r2SCAN+rVV10 run on amorphous WO3 with 4.1 OH per nm² (a model of tungsten's native oxide), HfCl4 adsorbed on a full inhibitor layer of trimethoxy(propyl)silane (bound by Si(nPr)(OMe)3 + H* → SiC5H13O2* + CH4O; 2.0 per nm²), 1.46 nm² cell (remark: not checked against measurements; one patch of a glass that a learned potential made) finished: molecular adsorption energy (negative if bound) = -0.99 eV
ωB97M-V//r2SCAN+rVV10 run on amorphous HfO2 with 6.7 OH per nm², HfCl4 adsorbed on a full inhibitor layer of dichlorodimethylsilane (bound by SiMe2Cl2 + H* → SiC2H6Cl* + HCl; 3.3 per nm²), less one molecule per cell,, 1.19 nm² cell (remark: not checked against measurements; one patch of a glass that a learned potential made) finished: molecular adsorption energy (negative if bound) = -1.40 eV
optB88-vdW//r2SCAN+rVV10 run on amorphous MoO3 with 4.1 OH/nm² (model of the native oxide on Mo), tetrakis(dimethylamido)hafnium adsorbed on a full inhibitor layer of pyridine (bound by pyridine → C5H4N* + H*; 2.0 per nm²), surface cell area 1.46 nm² (remark: not checked against measurements; one patch of a glass that a learned potential made) finished: molecular adsorption energy (negative if bound) = -1.32 eV
HSE06-D3(BJ)//r2SCAN+rVV10 run on Cu2O(100) with 5.6 bridging OH per nm² (a model of copper's native oxide), bis(ethylcyclopentadienyl)ruthenium adsorbed on a full inhibitor layer of 3-hexyne (bound by hexyne + H* → C6H11*; 2.8 per nm²), less one molecule per cell,, 1.43 nm² cell (remark: not checked against measurements) finished: molecular adsorption energy (negative if bound) = -1.20 eV
rev-vdW-DF2//r2SCAN+rVV10 run on clean (0001) surface of cobalt, bis(ethylcyclopentadienyl)ruthenium adsorbed on a full inhibitor layer of trimethoxy(propyl)silane (bound by Si(nPr)(OMe)3 → SiC6H15O3* + ½ H2; 1.4 per nm²), surface cell area 1.47 nm² (remark: not checked against measurements; the inhibitors move aside, over an unknown barrier) finished: molecular adsorption energy (negative if bound) = -0.78 eV
rev-vdW-DF2//r2SCAN+rVV10 run on TiN(111), with a full layer of O in the places of the next N, and H on one O in three, tetrakis(tert-butoxo)hafnium adsorbed, 1.62 nm² cell (remark: not checked against measurements; a lower, reacted state exists) finished: molecular adsorption energy (negative if bound) = -1.28 eV
r2SCAN+rVV10 run on clean (0001) surface of ruthenium, trihydrido(trimethylamine)aluminium adsorbed on a full inhibitor layer of butanethiol (bound by BuSH → C4H9S* + ½ H2; 5.7 per nm²), surface cell area 1.57 nm² (remark: not checked against measurements) finished: molecular adsorption energy (negative if bound) = -0.32 eV
optB88-vdW//r2SCAN+rVV10 run on clean (110) surface of copper, MoCl5 adsorbed on a full inhibitor layer of aniline (bound by aniline → C6H6N* + ½ H2; 3.7 per nm²), less one molecule per cell,, surface cell area 1.08 nm² (remark: not checked against measurements) finished: molecular adsorption energy (negative if bound) = -3.29 eV
optB88-vdW//r2SCAN+rVV10 run on Si(100)-(2×1), with one NH2 and one H on each dimer, and every NH2 on the same side of the row, MoO2Cl2 adsorbed on a full inhibitor layer of butanethiol (bound by BuSH + NH2* → C4H9S* + NH3; 3.4 per nm²), less one molecule per cell,, 1.18 nm² cell (remark: not checked against measurements) finished: molecular adsorption energy (negative if bound) = -1.26 eV
optB88-vdW//r2SCAN+rVV10 run on clean (110) surface of tungsten, H2O adsorbed on a full inhibitor layer of butyltrihydroxysilane (bound by Si(nBu)(OH)3 → SiC4H11O3* + ½ H2; 5.4 per nm²), surface cell area 1.48 nm² (remark: r2SCAN+rVV10 missed its lab check on layers' densities and losses; includes a rearrangement of the surface) finished: molecular adsorption energy (negative if bound) = -0.67 eV
optB88-vdW//r2SCAN+rVV10 run on clean C54-TiSi2(001), H2O adsorbed on a full inhibitor layer of butanal (bound by butanal → C4H7O* + H*; 3.8 per nm²), surface cell area 1.57 nm² (remark: r2SCAN+rVV10 missed its lab check on layers' densities and losses; the slab has a lower form) finished: molecular adsorption energy (negative if bound) = -0.53 eV
rev-vdW-DF2//r2SCAN+rVV10 run on hydroxylated w-ZnO(0001) with 5.6 bridging OH nm⁻², HfCl4 adsorbed on a full inhibitor layer of aniline (bound by aniline + OH* → C6H6N* + H2O; 4.9 per nm²), surface cell area 1.44 nm² (remark: not checked against measurements; the polar slab has an unscreened field) finished: molecular adsorption energy (negative if bound) = -0.36 eV
optB88-vdW//r2SCAN+rVV10 run on β-Si3N4(0001) with 6.0 OH and 6.0 NH per nm², carrying the product of O-H* + Ru(acac)2(CO)2 → O-Ru(acac)(CO)2* + Hacac, H2 adsorbed, surface cell area 1.50 nm² (remark: not checked against measurements; the precursor's own reaction is doubtful; the slab has a lower form) finished: molecular adsorption energy (negative if bound) = -0.33 eV
RPBE//r2SCAN+rVV10 run on clean (110) surface of molybdenum, H2 adsorbed on a full inhibitor layer of 2,2,6,6-tetramethyl-3,5-heptanedione (enol) (bound by Hthd → C11H19O2* + ½ H2; 1.3 per nm²), surface cell area 1.54 nm² (remark: r2SCAN+rVV10 missed its lab check on layers' densities and losses; a bond of the adsorbed molecule is much longer than in the gas) finished: molecular adsorption energy (negative if bound) = -0.12 eV
rev-vdW-DF2//r2SCAN+rVV10 run on amorphous Si2N2O functionalized with NH2 at 1.7/nm², OH at 3.4/nm² and NH at 3.4/nm², tricarbonyl(2,3-dimethylbutadiene)ruthenium adsorbed, surface cell area 1.18 nm² (remark: not checked against measurements; one patch of a glass that a learned potential made; the slab has a lower form) finished: molecular adsorption energy (negative if bound) = -0.69 eV
r2SCAN+rVV10 run on hydroxylated monoclinic ZrO2(-111), with 4.5 bridging OH per nm², HfCl4 adsorbed on a full inhibitor layer of acetic acid (bound by AcOH + OH* → C2H3O2* + H2O; 4.5 per nm²), less one molecule per cell,, 1.33 nm² cell (remark: not checked against measurements) finished: molecular adsorption energy (negative if bound) = -2.30 eV